Calculated properties

Compound & Symmetry & Case & Theory & Remark & Result \\
\hline
Mg$_3$CdZn$_2$Se$_6$ & Cm & neutral selenium monovacancy (VSe) (site 6 of 6), 36-atom cell & HSE06 & - & calculated largest spacing between adjacent energy levels near the Fermi level 2.432 eV; calculated energy separation between the highest filled and lowest empty states 2.432 eV \\
AgBC$_4$N$_4$ & P-43m & fluorine replacing carbon (FC), 1 in 12 & B1WC & doubtful & calculated largest spacing between adjacent energy levels near the Fermi level 1.946 eV \\
Ba3SeO6 & R-3 & neutral O vacancy, 30-atom cell & PBEsol & - & calculated largest spacing between adjacent energy levels near the Fermi level 1.824 eV; calculated energy separation between the highest filled and lowest empty states 1.824 eV \\
NaPb$_2$O$_6$I & P2$_1$/c & - & GW (G0W0@r²SCAN) & - & calculated largest spacing between adjacent energy levels near the Fermi level 4.791 eV; calculated energy separation between the highest filled and lowest empty states 4.791 eV \\
Rb2As2SSe3 & P1 & Pb substituting for As (site 1 of 2), 1 in 8 & HSE06 & - & calculated largest spacing between adjacent energy levels near the Fermi level 1.367 eV; calculated energy separation between the highest filled and lowest empty states 1.000 eV; net spin magnetic moment per cell 1 Bohr magnetons; largest local magnetic moment (spin contribution) 0.196 Bohr magnetons \\
Sc$_5$In$_2$AlN$_8$ & C222 & - & PBEsol0 & - & calculated largest spacing between adjacent energy levels near the Fermi level 2.557 eV; calculated energy separation between the highest filled and lowest empty states 2.557 eV \\
InTaOBr$_4$ & P1 & neutral bromine monovacancy (VBr) (site 1 of 2), 28-atom cell & vdW-DF3-opt1 & - & calculated largest spacing between adjacent energy levels near the Fermi level 1.123 eV; calculated energy separation between the highest filled and lowest empty states 0.000 eV \\
InGa$_2$AlO$_6$ & R-3 & - & DD-r²SCANH & - & calculated largest spacing between adjacent energy levels near the Fermi level 5.745 eV; calculated energy separation between the highest filled and lowest empty states 5.745 eV \\